DFT (PBEsol) run on Pt1 Si1 Ti1 (Pnma, No. 62) finished: V/N = 14.5 Å^3/atom
DFT (PBE) run on C1 Hf2 N2 Ti1 (Imm2, No. 44), (010) slab, 6.8 Å thin film finished: work function Φ = 2.77 eV
DFT (LDA) run on Al3 B1 N4 (Cmc2_1, No. 36), neutral interstitial copper, 32-atom host supercell, chemical potentials taken from the elemental phases (remark: doubtful: it includes the strain energy of another functional's geometry) finished: defect formation energy = 5.99 eV
PBE+D3(BJ) run on Mg1 O6 Sn5 (Pmm2, No. 25) finished: minimum optical phonon frequency ω_min at the Γ point (imaginary modes negative) = 50.61 cm^-1
MACE-MPA-0 (machine-learned potential) run on Au1 In1 Te2 (P3m1, No. 156) finished: minimum optical phonon frequency ω_min at the Γ point (imaginary modes negative) = 24.25 cm^-1
DFT (LDA) run on Al1 As5 Ga4 (Cm, No. 8), (010) slab, 8.0 Å thin film finished: calculated smallest direct gap = 1.151 eV [lab value: Al0.2Ga0.8As (alloy, F-43m): band gap 1.7 eV (film, host layers of quantum well solar cell)]
r2SCAN+D3(BJ) run on Ge1 Se4 Sn1 (P2/m, No. 10), 2D slab, N = 3 layers finished: electron affinity = 5.76 eV
rVV10 run on Bi2 Pt2 Sc1 Y1 (P-4m2, No. 115), substitutional tin impurity at the bismuth site (site 2 of 2), 1 of 8 replaced finished: calculated gap between the highest occupied and lowest unoccupied levels = 0.000 eV
DFT (LDA) run on wurtzite AlN (P6_3mc, No. 186), substitutional magnesium impurity at the aluminum site, 1 of 18 replaced finished: total spin moment m_s of the cell = 0.925 Bohr magnetons, maximum site-projected spin moment = 0.236 Bohr magnetons
SevenNet-l3i5 (machine-learned potential) run on rock salt NaBr (Fm-3m, No. 225), neutral bromine vacancy defect, 32-atom simulation cell, Na-rich chemical potentials finished: defect formation energy = -1.11 eV
DFT (PBE) run on Al1 Ga5 N6 (P31m, No. 157) finished: lattice parameter a = 5.547 Å, cell parameter along the c axis = 5.211 Å, mass density = 5.497 g/cc, mean nearest-neighbour (NN) spacing = 1.940 Å, minimum interatomic distance = 1.904 Å
WC run on Mg1 O3 Si1 (C2/m, No. 12), (100) slab, 20.7 Å thin film finished: calculated smallest direct gap = 3.218 eV [lab value: bulk Mg1 O3 Si1 (enstatite, Pbca): band gap 8.8 eV (300 K, normal-incidence specular reflectance)]